{"formula": "vapor-phase NH3 addition to CrO2Cl2 producing Cr(NH2O)(OH)Cl2", "xc": "ωB97M-V//ωB97X-D3(BJ)", "remark": "not checked against measurements; part of the path wasn't followed, so the barrier may be higher", "transition-state enthalpy at 298 K (relative to the separated reactants, triplet path, step 2 of 2) [kJ/mol]": -7.9}
{"formula": "the gas-phase oxidative addition Ru(cymene) + HF → RuH(cymene)F", "case": "cymene: p-cymene", "xc": "PW6B95-D3(BJ)//ωB97X-D3(BJ) (ωB97X-V for some structures)", "remark": "the same calculation in ωB97M-V missed its lab check on activation energies; one step's saddle wasn't found in DFT", "transition-state enthalpy at 298 K (relative to the separated reactants, singlet path, step 2 of 2) [kJ/mol]": 23.2}
{"formula": "gas-phase protolysis TiCpCl3 + N2H4 → Ti(NH2NH)CpCl2 + HCl", "xc": "ωB97M-V//ωB97X-D3(BJ)", "remark": "this method missed its lab check on activation energies; one step's saddle wasn't found in DFT", "transition-state enthalpy at 298 K (relative to the separated reactants, singlet path, step 1 of 2) [kJ/mol]": 1.9}
{"formula": "gas-phase reaction Al(CH3)3 + Si(OH)3(Si(OH)3) → Al(Si(OH)3)(CH3)2 + Si(OH)3(CH3)", "case": "second reactant: a molecular model of an oxygen vacancy, which is an Si-Si bond; surface modeled: silica", "xc": "PW6B95-D3(BJ)//ωB97X-D3(BJ)", "remark": "not checked against measurements; another of the model's groups binds in the highest saddle, which may lie too low", "transition-state enthalpy at 298 K (relative to the separated reactants, singlet path, step 2 of 2) [kJ/mol]": -44.9}
{"formula": "metathesis reaction IrCl(CO)3 + SiH(CH3)3 → IrH(CO)3 + SiCl(CH3)3 in the gas phase", "xc": "PW6B95-D3(BJ)//ωB97X-D3(BJ)", "remark": "not checked against measurements", "transition-state enthalpy at 298 K (relative to the separated reactants, singlet path, step 2 of 2) [kJ/mol]": 36.4}
{"formula": "the gas-phase ligand exchange Mo(CH2CHCH2)Cp(CO)2 + Al(CH3)2Cl → MoCpCl(CO)2 + Al(CH2CHCH2)(CH3)2", "xc": "ωB97M-V//ωB97X-D3(BJ)", "remark": "not checked against measurements; one step's saddle wasn't found in DFT", "transition-state enthalpy at 298 K (relative to the separated reactants, singlet path, step 1 of 2) [kJ/mol]": 93.3}
{"formula": "the gas-phase reaction Ru(C2H5)Cp(CO)2 + Si(NH2)(OSiH3)3 → Ru(NHSi(OSiH3)3)Cp(CO)2 + C2H6", "case": "second reactant: a molecular model of an amino group on oxide; surface modeled: silicon oxynitride", "xc": "r2SCAN-D4//ωB97X-D3(BJ)", "remark": "not checked against measurements", "transition-state enthalpy at 298 K (relative to the separated reactants, singlet path, step 1 of 3) [kJ/mol]": 196.6}
{"formula": "the gas-phase ligand exchange MoOF4 + BCl3 → MoOClF3 + BCl2F", "xc": "PW6B95-D3(BJ)//ωB97X-D3(BJ)", "remark": "not checked against measurements", "transition-state enthalpy at 298 K (relative to the separated reactants, singlet path, step 2 of 2) [kJ/mol]": 8.0}